When ordered CaTa0.5Nb1.5Ru3 (space group I4mm) is calculated with HSE12s, the mean density of states in a window of roughly ±0.4 eV centred on E_F is 0.388 states/eV per atom and the CaNb2Ru3–CaTa2Ru3 mixing energy (P4/mmm endmembers as reference) is 0.583 meV atom⁻¹. We ran HSE06 on Ba_La in lanthanum platinum palladium boride La2Pt6PdB (space group R-3m) (sublattice concentration 1/8) and found that its mean density of states in a window of roughly ±0.4 eV centred on E_F is 0.414 states/eV per atom. When H_i^{0} in intermetallic Pt3Cu2Al3 (space group P4mm) (calculated in a cell of 32 atoms) is calculated with r2SCAN+SOC, the mean density of states in a window of roughly ±0.4 eV centred on E_F is 0.344 states/eV per atom. When Nb_Y^{0} in yttrium titanium niobium germanide Y2TiNbGe2 (space group P-4m2) (calculated in a cell of 24 atoms) is calculated with LDA, the mean density of states in a window of roughly ±0.4 eV centred on E_F is 0.851 states/eV per atom.